When a (100) slab of orthorhombic Nb<sub>2</sub>Pd intermetallic (Fmmm, No. 69) (9.0 Å film) is calculated with HISS+SOC, the DOS within ~0.2 eV of E<sub>F</sub> is 0.736 states/eV per atom. When a two-dimensional (2D) nanosheet of monoclinic ordered Hf<sub>0.5</sub>Zr<sub>0.5</sub>Se<sub>0.5</sub>Te<sub>1.5</sub> (Cm, No. 8) (2 layers) is calculated with r2SCAN+D3(BJ), the DOS within ~0.2 eV of E<sub>F</sub> is 0.127 states/eV per atom. We ran hybrid DFT (HSE06) on a (11-20) slab of rhombohedral strontium cobalt germanide (SrCoGe<sub>2</sub>) (R-3m, No. 166) (4.0 Å film) and found that its DOS within ~0.2 eV of E<sub>F</sub> is 0.406 states/eV per atom and its maximum atom-resolved spin moment is 1.859 μ_B. We ran hybrid DFT (HSE06) on trigonal MnRh<sub>3</sub>Ga<sub>2</sub> intermetallic (P-3m1, No. 164) and found that its DOS within ~0.2 eV of E<sub>F</sub> is 0.155 states/eV per atom, its spin polarization near E<sub>F</sub> is -10.32 % and its maximum atom-resolved spin moment is 4.223 μ_B.